## orthorhombic InAl2GaSb4 (space group Pmm2)
PBE results
hardness (Vickers, empirical estimate): 3.958 GPa
longitudinal wave speed cL in a polycrystal: 4.094 km s⁻¹
vt (polycrystal): 2.345 km s⁻¹
elastic Debye temperature θD: 245.3 K

## trigonal Ga3Al3As2PSb3 (space group P31m)
PBE+D3(BJ) results
hardness (Vickers, empirical estimate): 5.413 GPa
longitudinal wave speed cL in a polycrystal: 4.913 km s⁻¹
vt (polycrystal): 2.804 km s⁻¹
elastic Debye temperature θD: 315.7 K

## tetragonal Ga4P2SbAs (space group I-4)
LDA results
hardness (Vickers, empirical estimate): 7.129 GPa
longitudinal wave speed cL in a polycrystal: 5.240 km s⁻¹
vt (polycrystal): 3.060 km s⁻¹
elastic Debye temperature θD: 359.9 K

## triclinic Al2In4As5P (space group P1)
PBE results
hardness (Vickers, empirical estimate): 4.637 GPa
longitudinal wave speed cL in a polycrystal: 4.527 km s⁻¹
vt (polycrystal): 2.544 km s⁻¹
elastic Debye temperature θD: 281.6 K

## B6PN5 (space group P31m)
PBEsol results
hardness (Vickers, empirical estimate): 45.46 GPa
longitudinal wave speed cL in a polycrystal: 14.59 km s⁻¹
vt (polycrystal): 9.427 km s⁻¹
elastic Debye temperature θD: 1628 K

## cubic Sn3Si5 (space group P-43m)
PBEsol results
hardness (Vickers, empirical estimate): 6.337 GPa
longitudinal wave speed cL in a polycrystal: 5.488 km s⁻¹
vt (polycrystal): 3.192 km s⁻¹
elastic Debye temperature θD: 360.5 K

## InGaAl10As12 (space group Amm2)
PBEsol results
hardness (Vickers, empirical estimate): 5.834 GPa
longitudinal wave speed cL in a polycrystal: 5.503 km s⁻¹
vt (polycrystal): 3.095 km s⁻¹
elastic Debye temperature θD: 359.4 K

## cubic Al4P3N (space group P-43m)
PBEsol results
hardness (Vickers, empirical estimate): 8.290 GPa
longitudinal wave speed cL in a polycrystal: 8.306 km s⁻¹
vt (polycrystal): 4.622 km s⁻¹
elastic Debye temperature θD: 591.9 K

## cubic In4As3Sb (space group P-43m)
PBEsol results
hardness (Vickers, empirical estimate): 3.565 GPa
longitudinal wave speed cL in a polycrystal: 3.844 km s⁻¹
vt (polycrystal): 2.052 km s⁻¹
elastic Debye temperature θD: 220.0 K

## Al4AsP3 (space group P-43m)
RPBE results
hardness (Vickers, empirical estimate): 6.816 GPa
longitudinal wave speed cL in a polycrystal: 7.193 km s⁻¹
vt (polycrystal): 4.155 km s⁻¹
elastic Debye temperature θD: 490.9 K

## trigonal B6P5N (space group P31m)
PBE results
hardness (Vickers, empirical estimate): 26.46 GPa
longitudinal wave speed cL in a polycrystal: 11.71 km s⁻¹
vt (polycrystal): 7.606 km s⁻¹
elastic Debye temperature θD: 1128 K

## rhombohedral Al3InAsSb3 (space group R3m)
PBEsol results
hardness (Vickers, empirical estimate): 4.266 GPa
longitudinal wave speed cL in a polycrystal: 4.476 km s⁻¹
vt (polycrystal): 2.479 km s⁻¹
elastic Debye temperature θD: 268.5 K

## Al6Sb2PAs3 (space group P31m)
PBEsol results
hardness (Vickers, empirical estimate): 5.248 GPa
longitudinal wave speed cL in a polycrystal: 5.500 km s⁻¹
vt (polycrystal): 3.046 km s⁻¹
elastic Debye temperature θD: 348.2 K

## monoclinic Al2GaB3P6 (space group Cm)
PBE results
hardness (Vickers, empirical estimate): 11.07 GPa
longitudinal wave speed cL in a polycrystal: 8.270 km s⁻¹
vt (polycrystal): 5.005 km s⁻¹
elastic Debye temperature θD: 651.4 K

## monoclinic Al4AsPSb2 (space group Pm)
PBE results
hardness (Vickers, empirical estimate): 5.276 GPa
longitudinal wave speed cL in a polycrystal: 5.386 km s⁻¹
vt (polycrystal): 3.087 km s⁻¹
elastic Debye temperature θD: 345.1 K

## Al4As3P (space group P-43m)
LAK results
hardness (Vickers, empirical estimate): 7.601 GPa
longitudinal wave speed cL in a polycrystal: 6.617 km s⁻¹
vt (polycrystal): 3.900 km s⁻¹
elastic Debye temperature θD: 453.7 K

## Al3AsPSb (space group C2221)
PBEsol results
hardness (Vickers, empirical estimate): 5.493 GPa
longitudinal wave speed cL in a polycrystal: 5.746 km s⁻¹
vt (polycrystal): 3.197 km s⁻¹
elastic Debye temperature θD: 367.5 K

## cubic Ge7C (space group P-43m)
LDA results
hardness (Vickers, empirical estimate): 8.039 GPa
longitudinal wave speed cL in a polycrystal: 5.344 km s⁻¹
vt (polycrystal): 3.081 km s⁻¹
elastic Debye temperature θD: 380.0 K

## cubic GaB3P4 (space group P-43m)
LDA results
hardness (Vickers, empirical estimate): 17.79 GPa
longitudinal wave speed cL in a polycrystal: 9.213 km s⁻¹
vt (polycrystal): 5.770 km s⁻¹
elastic Debye temperature θD: 799.4 K

## Al6As2PSb3 (space group Pmm2)
PBEsol results
hardness (Vickers, empirical estimate): 5.143 GPa
longitudinal wave speed cL in a polycrystal: 5.309 km s⁻¹
vt (polycrystal): 2.975 km s⁻¹
elastic Debye temperature θD: 335.1 K

## trigonal InGa2Al3P6 (space group P31m)
PBEsol results
hardness (Vickers, empirical estimate): 6.646 GPa
longitudinal wave speed cL in a polycrystal: 6.430 km s⁻¹
vt (polycrystal): 3.586 km s⁻¹
elastic Debye temperature θD: 430.4 K

## cubic SnSi3C4 (space group P-43m)
LDA results
hardness (Vickers, empirical estimate): 24.86 GPa
longitudinal wave speed cL in a polycrystal: 9.562 km s⁻¹
vt (polycrystal): 5.954 km s⁻¹
elastic Debye temperature θD: 872.6 K

## orthorhombic Ga4Al2P3N3 (space group C222)
PBEsol results
hardness (Vickers, empirical estimate): 10.38 GPa
longitudinal wave speed cL in a polycrystal: 7.064 km s⁻¹
vt (polycrystal): 3.995 km s⁻¹
elastic Debye temperature θD: 536.0 K

## monoclinic Ga2AlIn3P4As2 (space group Cm)
PBEsol results
hardness (Vickers, empirical estimate): 5.588 GPa
longitudinal wave speed cL in a polycrystal: 5.091 km s⁻¹
vt (polycrystal): 2.831 km s⁻¹
elastic Debye temperature θD: 327.6 K

## monoclinic Al2AsP (space group P21/m)
PBEsol results
hardness (Vickers, empirical estimate): 5.756 GPa
longitudinal wave speed cL in a polycrystal: 6.402 km s⁻¹
vt (polycrystal): 3.584 km s⁻¹
elastic Debye temperature θD: 421.6 K

## cubic Sn3SiC4 (space group P-43m)
PBEsol results
hardness (Vickers, empirical estimate): 15.39 GPa
longitudinal wave speed cL in a polycrystal: 6.802 km s⁻¹
vt (polycrystal): 4.035 km s⁻¹
elastic Debye temperature θD: 547.7 K